First-principles data

[r²SCAN] marcasite-type RuAs2 (space group Pnnm), neutral vacancy on the As sublattice, 24 atoms per supercell: average outward breathing displacement of the defect's nearest neighbours = 0.175 Å, maximum host-atom displacement = 0.298 Å
[r²SCAN] Pb2SeTe (space group P4mm), neutral Pb vacancy (next to 4 Se and 2 Te), 32-atom cell: average outward breathing displacement of the defect's nearest neighbours = 0.061 Å, maximum host-atom displacement = 0.128 Å
[GGA-PBEsol] GaBSb2 (space group R3m), neutral vacancy on the Ga sublattice, 28 atoms per supercell: average outward breathing displacement of the defect's nearest neighbours = -0.349 Å, maximum host-atom displacement = 0.438 Å
[GGA-PBEsol] Ga3Y (space group P6_3/mmc), neutral vacancy on the Ga sublattice, 24 atoms per supercell: average outward breathing displacement of the defect's nearest neighbours = -0.028 Å, maximum host-atom displacement = 0.094 Å
[GGA-PBE] Ga2AlAs3 (space group Cm), neutral As vacancy (next to 1 Al and 3 Ga), 30-atom cell: average outward breathing displacement of the defect's nearest neighbours = -0.191 Å, maximum host-atom displacement = 0.586 Å
[GGA-PBE] InGaPSb (space group P3m1), neutral P-on-In antisite, under -2.4% of biaxial strain in the (0001) plane (on the ordered crystal's own axes), 36-atom cell: average outward breathing displacement of the defect's nearest neighbours = -0.138 Å, maximum host-atom displacement = 0.276 Å
[r²SCAN] Sc2CO (space group R-3m), neutral O vacancy, 28-atom cell: average outward breathing displacement of the defect's nearest neighbours = 0.054 Å, maximum host-atom displacement = 0.061 Å
[GGA-PBEsol] Al2Ga3N5 (space group Cm), neutral vacancy on the N sublattice (site 3 of 5), 30 atoms per supercell: average outward breathing displacement of the defect's nearest neighbours = -0.058 Å, maximum host-atom displacement = 0.075 Å
[r2SCAN+D3(BJ)] Sb6Se2Te7 (space group C2/m), neutral vacancy on the Sb sublattice (site 2 of 2), 30 atoms per supercell: average outward breathing displacement of the defect's nearest neighbours = 0.063 Å, maximum host-atom displacement = 0.345 Å
[GGA-PBE] Al3In2N5 (space group R-3m), neutral vacancy on the N sublattice (site 3 of 3), 40 atoms per supercell: average outward breathing displacement of the defect's nearest neighbours = 0.050 Å, maximum host-atom displacement = 0.053 Å
[GGA-PBEsol] GaInS3 (space group R32), neutral In-on-Ga antisite defect, 30 atoms per supercell: average outward breathing displacement of the defect's nearest neighbours = 0.102 Å, maximum host-atom displacement = 0.133 Å
[GGA-PBEsol] Zn4MgO5 (space group Imm2), neutral vacancy on the Zn sublattice (site 2 of 2), 30 atoms per supercell: average outward breathing displacement of the defect's nearest neighbours = 0.195 Å, maximum host-atom displacement = 0.210 Å